Computed values

hexagonal Os2TiAl (P63/mmc)
functional: Meep, on r²SCAN
wire grid polariser extinction ratio (ER) at 365 nm: 30.4 dB
TM transmittance of the wire grid at 365 nm: 66 %

Sc4MgHfOs4 (P4/m)
functional: Meep, on r²SCAN
wire grid polariser extinction ratio (ER) at 365 nm: 41.7 dB
TM transmittance of the wire grid at 365 nm: 62 %